Relaxed structures from a DFT study of Ge on In's site at the In core of the 30° Shockley partial in InP (F-43m)

They can include metastable forms and reference structures, such as a clean host or a free molecule. Learned potentials proposed many of the starting structures, and made any amorphous part.

The defect in the dipole's cell (GeIn287P288, charge +1), relaxed in r2SCAN:
576
Lattice="22.3452 -20.4671 0.9988 21.172 20.4671 -0.9253 0 0 16.707" pbc="T T T"
P 13.002 9.791 -0.405
In 27.55 7.217 -0.255
P 27.515 9.774 -0.256
In 15.434 10.631 -0.275
In 29.91 10.642 -0.34
P 17.895 6.385 -0.227
P 25.143 6.37 -0.195
In 20.315 7.225 -0.192
P 20.284 9.781 -0.206
In 22.699 10.627 -0.202
P 15.466 13.192 -0.248
P 22.699 13.184 -0.162
In 17.892 14.041 -0.171
In 25.105 14.035 -0.197
In 25.218 3.815 -0.135
P 17.965 16.6 -0.077
P 25.13 16.592 -0.113
In 20.388 17.468 -0.055
In 15.858 0.443 0.034
In 22.94 0.41 0.023
P 13.521 -0.479 0.14
In 27.984 -3.001 0.234
In 13.545 -3.034 0.295
P 30.531 -7.226 0.392
P 32.976 -3.739 0.369
In 11.175 -6.568 0.486
In 32.956 -6.317 0.484
P 11.226 -4.052 0.496
P 8.736 -7.283 0.622
In 6.346 -3.005 0.741
In 35.42 -2.923 0.848
P 6.394 -0.439 0.875
In 4.06 0.47 0.997
P 42.964 -0.438 1.102
In 40.569 0.423 1.167
P 4.408 3.01 1.247
P 35.622 -0.389 1.277
In 6.862 3.832 1.306
P 6.924 6.39 1.424
In 35.93 3.888 1.518
P 9.976 -0.637 1.634
P 35.978 6.441 1.557
In 9.364 7.206 1.618
P 11.892 2.923 1.719
P 33.525 3.13 1.689
In 31.147 7.285 1.703
P 31.136 9.832 1.731
In 11.796 10.675 1.666
In 14.303 3.827 1.844
P 14.244 6.384 1.764
P 28.764 6.383 1.827
P 16.652 9.785 1.825
In 26.313 10.625 1.84
In 28.826 3.822 1.888
P 21.525 6.374 1.904
In 16.671 7.227 1.852
In 23.937 7.221 1.893
P 23.904 9.778 1.884
In 19.074 10.631 1.882
P 19.092 13.19 1.921
P 26.305 13.183 1.877
In 21.507 14.043 1.936
P 31.264 -0.452 1.979
P 19.185 2.969 1.952
P 26.427 2.963 1.957
In 21.598 3.819 1.968
P 21.567 16.603 2.03
In 23.977 17.468 2.002
P 24.174 -0.453 2.107
In 12.244 0.411 2.144
In 19.348 0.42 2.132
In 26.575 0.41 2.071
P 24.358 -10.593 2.231
P 21.941 -3.88 2.243
P 16.946 -0.427 2.184
P 19.528 -17.481 2.299
In 21.934 -16.633 2.251
P 22 -14.066 2.344
In 24.397 -13.204 2.301
In 21.992 -6.436 2.348
In 17.097 -2.978 2.3
In 24.344 -3 2.271
In 33.51 0.662 2.331
In 17.207 -13.192 2.399
P 17.245 -10.636 2.409
In 19.651 -9.775 2.384
In 26.85 -9.787 2.38
P 19.576 -7.233 2.356
P 26.859 -7.241 2.393
In 14.747 -6.402 2.45
P 14.707 -3.847 2.409
P 29.23 -3.838 2.356
In 31.654 -2.948 2.393
In 29.291 -6.389 2.461
In 9.961 -3.103 2.479
P 31.724 -10.685 2.564
In 12.38 -9.821 2.568
P 12.356 -7.27 2.611
P 34.163 -7.218 2.601
In 7.531 -6.435 2.719
In 36.6 -6.398 2.828
P 7.558 -3.882 2.779
In 7.825 0.431 2.806
P 36.658 -3.838 2.919
In 39.106 -3.009 3.018
P 2.976 -0.436 3.103
P 39.372 -0.459 3.237
In 0.588 0.434 3.163
In 36.98 0.372 3.349
P 8.134 2.933 3.379
P 37.098 2.958 3.572
In 10.593 3.727 3.747
P 10.583 6.311 3.73
In 34.778 7.268 3.663
In 32.381 3.987 3.806
P 32.349 6.516 3.794
In 13.002 7.214 3.835
P 13.002 9.788 3.774
In 29.928 10.657 3.832
In 27.557 7.235 3.916
P 27.527 9.791 3.918
In 15.43 10.637 3.904
P 15.455 13.2 3.929
P 15.526 2.971 3.97
P 30.037 2.969 3.964
In 17.956 3.814 4.026
In 25.219 3.82 4.037
P 17.888 6.371 3.952
P 25.153 6.376 3.978
In 20.309 7.221 3.987
P 20.286 9.779 3.971
In 22.701 10.632 3.976
P 22.715 13.192 4.014
In 17.881 14.041 4.011
In 25.124 14.051 3.98
In 30.124 0.39 4.107
P 22.816 2.964 4.062
P 17.944 16.599 4.113
P 25.191 16.615 4.062
In 20.365 17.463 4.127
P 20.587 -0.458 4.199
P 27.733 -0.45 4.198
In 15.659 0.426 4.236
In 22.977 0.414 4.187
P 23.131 -17.47 4.338
In 25.542 -16.588 4.328
In 20.728 -3.012 4.334
In 18.315 -16.634 4.399
P 25.61 -14.014 4.409
In 20.788 -13.22 4.44
In 23.201 -9.781 4.434
P 23.216 -7.237 4.443
P 18.32 -3.842 4.377
P 25.567 -3.842 4.38
In 27.989 -2.989 4.422
P 13.22 -0.434 4.37
P 18.386 -14.069 4.476
In 28.048 -13.203 4.494
P 20.811 -10.658 4.47
P 28.052 -10.64 4.493
In 16.023 -9.8 4.516
P 15.976 -7.25 4.517
In 18.371 -6.391 4.458
In 25.636 -6.39 4.473
P 32.989 -3.729 4.542
In 13.474 -2.985 4.478
P 13.621 -10.655 4.616
In 30.499 -9.792 4.618
P 30.531 -7.222 4.569
In 11.113 -6.36 4.673
In 32.956 -6.311 4.659
P 11.058 -3.768 4.69
P 8.732 -7.256 4.798
In 6.432 -2.994 4.909
In 35.458 -2.97 5.02
P 6.734 -0.431 4.999
In 4.29 0.442 5.134
In 33.595 0.653 5.131
P 42.884 -0.442 5.292
In 40.493 0.424 5.372
P 4.436 3.005 5.401
P 35.841 -0.472 5.482
In 6.88 3.823 5.46
P 6.923 6.388 5.58
In 35.952 3.892 5.678
P 35.977 6.442 5.741
In 9.359 7.211 5.784
In 11.784 10.676 5.836
P 11.839 2.889 5.927
P 33.565 3.104 5.863
P 14.228 6.361 5.947
In 31.142 7.298 5.901
P 31.136 9.842 5.911
In 14.273 3.796 6.033
In 28.816 3.832 6.03
P 28.759 6.392 6
In 16.658 7.215 6.027
P 16.646 9.776 5.999
In 26.314 10.619 6.017
P 19.194 2.966 6.124
P 26.419 2.971 6.131
In 21.605 3.818 6.143
P 21.529 6.373 6.078
In 23.941 7.219 6.066
P 23.905 9.775 6.06
In 19.07 10.625 6.057
P 19.095 13.185 6.092
P 26.299 13.175 6.059
In 21.509 14.044 6.107
P 31.471 -0.381 6.182
P 21.576 16.605 6.194
In 23.985 17.483 6.158
P 16.97 -0.438 6.28
P 24.15 -0.445 6.302
In 19.367 0.415 6.262
In 26.541 0.418 6.273
In 21.919 -16.621 6.432
P 21.929 -3.84 6.448
P 19.512 -17.483 6.477
P 21.999 -14.061 6.516
In 24.407 -13.194 6.516
P 24.439 -10.635 6.52
P 19.582 -7.237 6.544
In 21.989 -6.39 6.53
P 14.712 -3.859 6.534
P 29.262 -3.812 6.531
In 17.102 -2.988 6.455
In 24.34 -2.99 6.454
In 17.203 -13.193 6.578
P 17.206 -10.638 6.612
In 19.606 -9.79 6.566
In 26.863 -9.791 6.594
P 26.869 -7.233 6.565
In 14.756 -6.413 6.606
In 29.295 -6.372 6.638
In 31.686 -2.904 6.57
In 12.102 0.404 6.566
P 31.71 -10.682 6.728
In 12.384 -9.826 6.698
P 12.361 -7.277 6.698
P 34.158 -7.218 6.776
In 7.526 -6.449 6.907
In 9.926 -3.101 6.919
In 36.595 -6.403 7.018
P 7.527 -3.9 7
P 36.646 -3.845 7.127
In 39.085 -2.996 7.207
P 3.01 -0.418 7.19
In 7.68 0.452 7.232
In 0.611 0.434 7.279
P 39.311 -0.443 7.462
In 36.919 0.45 7.605
P 8.084 2.974 7.579
P 9.93 -0.626 7.744
P 37.098 3.006 7.762
In 34.76 7.279 7.841
In 10.557 3.749 7.942
P 10.567 6.329 7.907
P 12.992 9.792 7.949
In 32.366 3.903 7.954
P 32.353 6.457 7.962
In 12.992 7.22 8.011
In 29.917 10.642 8.014
P 15.556 2.974 8.142
P 29.999 3.002 8.129
P 17.897 6.382 8.126
In 27.553 7.219 8.098
P 20.285 9.78 8.147
P 27.52 9.776 8.098
In 15.427 10.63 8.079
P 15.465 13.191 8.105
In 30.18 0.455 8.211
P 22.814 2.967 8.244
In 17.973 3.829 8.196
In 25.221 3.819 8.219
P 25.146 6.374 8.158
In 20.316 7.225 8.162
In 22.699 10.627 8.151
P 22.699 13.184 8.192
In 17.89 14.041 8.183
In 25.105 14.036 8.156
P 25.13 16.593 8.24
P 27.786 -0.433 8.344
P 17.965 16.599 8.277
In 20.388 17.468 8.298
P 20.538 -0.434 8.392
In 15.86 0.442 8.387
In 22.942 0.416 8.377
P 23.138 -17.474 8.502
In 25.556 -16.607 8.498
In 20.702 -2.983 8.523
P 13.523 -0.481 8.493
In 18.327 -16.624 8.583
P 25.625 -14.046 8.598
In 20.794 -13.211 8.61
P 20.823 -10.651 8.64
In 23.23 -9.795 8.635
P 23.221 -7.241 8.612
In 18.359 -6.387 8.629
In 25.637 -6.386 8.638
P 18.296 -3.833 8.559
P 25.58 -3.834 8.552
In 13.55 -3.036 8.648
In 28.002 -2.974 8.589
P 18.391 -14.062 8.654
In 28.056 -13.217 8.667
P 28.08 -10.652 8.691
In 15.983 -9.795 8.706
P 15.956 -7.239 8.701
P 30.529 -7.226 8.745
P 32.976 -3.74 8.723
P 13.578 -10.631 8.801
In 30.511 -9.798 8.804
In 11.178 -6.569 8.839
In 32.951 -6.318 8.838
P 11.228 -4.052 8.849
P 8.739 -7.282 8.975
In 6.345 -3.001 9.094
In 35.418 -2.927 9.203
P 6.391 -0.434 9.229
In 4.058 0.481 9.352
P 42.965 -0.439 9.455
In 40.568 0.42 9.521
P 35.619 -0.395 9.634
P 4.399 3.023 9.606
In 6.855 3.839 9.661
P 6.912 6.398 9.778
In 35.925 3.883 9.873
P 35.969 6.436 9.913
P 9.975 -0.637 9.987
P 33.521 3.127 10.044
In 9.354 7.21 9.973
In 11.783 10.674 10.022
P 11.891 2.923 10.069
P 14.242 6.384 10.115
In 31.149 7.287 10.058
P 31.14 9.834 10.088
In 14.303 3.827 10.196
In 28.829 3.827 10.243
P 28.766 6.387 10.182
In 16.67 7.226 10.203
In 23.938 7.222 10.247
P 16.651 9.784 10.176
P 23.906 9.778 10.237
In 19.073 10.631 10.234
In 26.315 10.625 10.193
P 26.306 13.183 10.229
P 31.263 -0.453 10.333
P 19.186 2.968 10.308
P 26.429 2.97 10.311
In 21.598 3.82 10.323
P 21.526 6.374 10.258
P 19.091 13.189 10.274
In 21.506 14.043 10.29
In 26.578 0.418 10.424
P 21.567 16.602 10.383
In 23.977 17.468 10.354
P 16.947 -0.428 10.539
P 24.177 -0.44 10.463
In 12.244 0.411 10.496
In 19.35 0.419 10.49
In 21.933 -16.625 10.602
P 21.932 -3.838 10.616
In 24.345 -2.988 10.621
P 19.529 -17.486 10.652
P 22.005 -14.064 10.686
In 17.196 -13.197 10.749
In 24.414 -13.206 10.696
In 19.605 -9.791 10.72
P 19.584 -7.238 10.711
P 26.859 -7.245 10.735
In 21.991 -6.388 10.684
P 29.235 -3.836 10.709
In 17.102 -2.979 10.652
In 31.656 -2.948 10.748
In 33.508 0.66 10.687
P 17.205 -10.641 10.781
P 24.437 -10.646 10.752
In 26.86 -9.801 10.773
In 14.751 -6.406 10.803
In 29.283 -6.39 10.812
P 14.711 -3.849 10.764
In 9.962 -3.103 10.832
P 31.706 -10.681 10.923
In 12.386 -9.82 10.927
P 12.359 -7.27 10.965
P 34.161 -7.218 10.954
In 7.532 -6.435 11.071
P 7.559 -3.882 11.13
In 36.598 -6.399 11.182
In 7.826 0.432 11.158
P 36.658 -3.84 11.274
In 39.106 -3.01 11.372
P 2.976 -0.437 11.456
In 0.588 0.434 11.516
P 39.371 -0.459 11.592
In 36.98 0.371 11.704
P 8.135 2.934 11.729
P 37.098 2.957 11.925
In 34.778 7.269 12.021
In 10.594 3.727 12.098
P 10.583 6.311 12.08
P 13.001 9.787 12.125
In 32.382 3.987 12.161
P 32.35 6.516 12.151
In 13.002 7.215 12.187
In 29.929 10.657 12.186
P 15.526 2.971 12.322
P 30.038 2.968 12.318
P 17.888 6.372 12.304
P 25.153 6.377 12.333
In 20.309 7.221 12.34
In 27.558 7.235 12.271
P 20.286 9.779 12.323
P 27.527 9.792 12.273
In 15.43 10.636 12.255
In 22.701 10.632 12.328
P 15.455 13.199 12.283
In 25.124 14.05 12.332
P 22.816 2.965 12.418
In 17.955 3.815 12.379
In 25.218 3.82 12.392
P 22.715 13.192 12.367
In 17.881 14.04 12.364
P 25.191 16.614 12.414
In 22.976 0.415 12.543
In 30.124 0.39 12.46
P 17.944 16.599 12.467
In 20.364 17.463 12.48
P 20.586 -0.455 12.566
P 27.733 -0.45 12.551
In 15.659 0.426 12.589
P 23.131 -17.471 12.69
In 18.315 -16.635 12.747
In 25.542 -16.591 12.705
P 18.32 -3.84 12.736
P 25.567 -3.843 12.729
In 20.727 -3.008 12.709
P 13.22 -0.435 12.722
P 18.386 -14.069 12.825
P 25.611 -14.018 12.81
In 20.788 -13.221 12.773
P 20.809 -10.658 12.809
In 23.2 -9.783 12.831
P 23.216 -7.239 12.783
In 18.371 -6.39 12.795
In 25.636 -6.391 12.806
In 13.474 -2.986 12.828
In 27.988 -2.989 12.771
In 28.048 -13.205 12.861
P 28.049 -10.641 12.895
In 16.025 -9.8 12.893
P 15.977 -7.25 12.876
P 30.531 -7.223 12.92
P 32.989 -3.729 12.898
P 13.623 -10.654 12.984
In 30.497 -9.794 12.994
In 11.113 -6.36 13.026
In 32.956 -6.311 13.013
P 11.058 -3.768 13.043
P 8.732 -7.256 13.151
In 6.434 -2.998 13.261
In 35.459 -2.968 13.375
P 6.739 -0.436 13.352
In 4.294 0.429 13.489
In 33.596 0.654 13.486
P 42.883 -0.442 13.645
In 40.493 0.426 13.726
P 35.843 -0.469 13.84
P 4.446 2.988 13.762
In 6.887 3.816 13.816
P 6.935 6.38 13.936
In 35.956 3.896 14.032
P 35.987 6.447 14.097
In 9.369 7.207 14.14
P 33.569 3.106 14.218
In 11.795 10.676 14.192
P 11.841 2.887 14.278
P 14.229 6.36 14.298
In 31.14 7.296 14.256
P 31.133 9.84 14.268
In 14.274 3.796 14.385
In 28.814 3.828 14.385
P 21.527 6.373 14.433
P 28.758 6.388 14.354
In 16.659 7.215 14.379
In 23.939 7.219 14.421
P 16.648 9.776 14.35
P 23.903 9.775 14.413
In 19.071 10.625 14.409
In 26.312 10.619 14.37
P 19.095 13.184 14.445
P 26.298 13.175 14.413
P 31.469 -0.381 14.536
P 19.192 2.969 14.48
P 26.417 2.964 14.485
In 21.603 3.819 14.498
In 21.509 14.043 14.46
P 21.575 16.604 14.547
In 23.984 17.478 14.511
P 16.968 -0.436 14.634
In 19.364 0.42 14.621
In 26.536 0.41 14.626
P 24.146 -0.457 14.656
P 19.512 -17.478 14.829
In 21.92 -16.629 14.782
P 21.936 -3.88 14.819
In 17.097 -2.986 14.808
In 24.338 -3.003 14.804
P 21.995 -14.061 14.858
In 17.214 -13.189 14.928
In 24.391 -13.192 14.909
In 19.65 -9.775 14.902
P 19.573 -7.232 14.899
P 26.87 -7.23 14.907
In 21.989 -6.439 14.866
P 14.708 -3.856 14.889
P 29.258 -3.815 14.883
In 31.684 -2.904 14.925
In 12.102 0.403 14.918
P 17.247 -10.634 14.985
P 24.362 -10.583 15.04
In 26.856 -9.777 14.989
In 14.753 -6.41 14.959
In 29.304 -6.372 14.989
P 31.724 -10.686 15.088
In 12.38 -9.826 15.058
P 12.359 -7.277 15.053
P 34.16 -7.218 15.13
In 7.526 -6.451 15.26
In 9.925 -3.102 15.272
In 36.597 -6.402 15.371
P 7.527 -3.903 15.353
P 36.647 -3.845 15.481
P 3.008 -0.424 15.544
In 39.086 -2.995 15.561
In 0.611 0.431 15.632
In 7.681 0.447 15.585
P 39.313 -0.442 15.815
P 8.092 2.967 15.933
In 36.925 0.461 15.958
P 9.932 -0.628 16.098
P 37.113 3.022 16.115
In 34.762 7.279 16.195
In 10.563 3.745 16.296
In 32.363 3.898 16.307
P 10.576 6.324 16.261
P 32.355 6.454 16.315
In 12.999 7.219 16.364
P 15.555 2.976 16.496
P 29.996 2.992 16.483
In 30.17 0.442 16.565
P 22.812 2.961 16.598
In 17.97 3.834 16.55
P 27.774 -0.455 16.698
P 20.537 -0.445 16.745
P 23.139 -17.476 16.855
In 18.344 -16.601 16.936
In 25.561 -16.625 16.851
P 25.554 -3.88 16.906
P 18.292 -3.831 16.913
In 20.701 -2.995 16.876
P 25.641 -14.06 16.951
P 18.424 -14.025 17.007
In 20.843 -13.2 16.963
In 28.073 -13.229 17.021
P 28.097 -10.662 17.046
P 20.982 -10.589 16.991
Ge 23.229 -9.796 16.987
P 23.219 -7.414 16.969
In 18.349 -6.381 16.982
In 25.645 -6.437 16.992
In 15.993 -9.793 17.06
P 15.951 -7.238 17.055
P 13.586 -10.63 17.155
In 30.529 -9.797 17.16
